NaSm3GeS7 (P63) by DFT-r2SCAN → average QTAIM atomic volume of Na 7.5 Å3, average QTAIM atomic volume of Sm 17.8 Å3, average QTAIM atomic volume of Ge 11.8 Å3, average QTAIM atomic volume of S 26.7 Å3